Simulation summary

magnesium oxide (MgO) (Fm3̄m, cubic), (001) surface plane, 6.4 Å thick film by hybrid DFT (HSE06) -> ionization energy 6.3 eV [experiment: MgO (Fm-3m): ionisation energy = 6.7 eV (MIES)]
wurtzite-derived zinc silicon nitride (100) surface, 10.5 Å thick film by DFT-PBE -> electron affinity (EA) 3.3 eV
Y₂Pd₂Pb (P4/mbm, tetragonal) by DFT (r2SCAN) -> density of states N(E) averaged over approximately EF ± 0.4 eV 0.496 states/eV per atom
Cs2ClI (R-3m), neutral Cs vacancy, 28-atom cell by DFT (LDA) -> calculated largest Eg near the Fermi energy 3.987 eV, calculated gap between the highest occupied and lowest unoccupied levels 0.000 eV
Li2TaSbN4 (C2/m) by DFT (LDA) -> E_f -0.7 eV per atom
CdZnTe2 (P3m1) by DFT-PBE -> E_f -0.4 eV per atom
wurtzite aluminum phosphide (P6₃mc, hexagonal) by PBE0 -> calculated electronic band gap 3.4 eV [experiment: AlP (F-43m): band gap = 2.45 eV (300 K)]
NaIn₂ (P6/mmm, hexagonal) by PET-OMat-S (machine-learned potential) -> cell volume per atom 27 Å3/atom
titanium diantimonide (TiSb₂) (I4/mcm, tetragonal), (101) surface plane, 6.6 Å thick film by DFT (r2SCAN) -> workfunction 4.4 eV
Li₂Sr₂CTe (100) surface (Pmn2₁, orthorhombic), 8.2 Å thick film by TPSS -> electron affinity (EA) 2.0 eV
ordered Ge₀.₂₅Si₀.₇₅O₂ (P4̄, tetragonal), neutral Si vacancy (V_Si) (site 2 of 2), supercell of 24 atoms by LAK -> net spin magnetisation per cell 4 Bohr magnetons, largest atomic spin magnetic moment 0.757 Bohr magnetons
Sc₅AlN₆ (100) surface (C2/m, monoclinic), 20.1 Å thick film by DFT-PBEsol (remark: doubtful: it includes the strain energy of another functional's geometry) -> γ_surf 1.3 J/m²
ordered Si₀.₅Ge₂.₅N₄ (Pm, monoclinic), neutral Ge vacancy (V_Ge) (site 1 of 5), 28-atom cell, μi = μi(pure element) by PBE+D3(BJ) (remark: doubtful: it includes the strain energy of another functional's geometry) -> defect formation energy 8.9 eV
WMo₂C₃ (P6̄m2, hexagonal), substitutional Nb impurity at the Mo site (Nb_Mo), 1-in-8 replacement by DFT (r2SCAN) -> density of states N(E) averaged over approximately EF ± 0.4 eV 0.235 states/eV per atom
BaSrZr₂O₆ (Imm2, orthorhombic), substitutional Cl impurity at the O site (Cl_O) (site 2 of 3), Cl doping level: 16.7% by rev-vdW-DF2 -> calculated largest Eg near the Fermi energy 3.115 eV, calculated gap between the highest occupied and lowest unoccupied levels 0.000 eV
InAl₂N₃ (112̄0) surface (P3m1, trigonal), 4.9 Å thick film by PBE+D3 -> electron affinity (EA) 4.1 eV